Within B3LYP-D4/C-PCM with no outer waters, aqueous [VF4(OH)(H2O)]⁻ (octahedral, doublet) is found to have a minimum V–F bond length of 1.810 Å, a longest V–F bond length of 1.872 Å, a V–OH bond length of 1.816 Å and a vanadium–water bond length of 2.252 Å.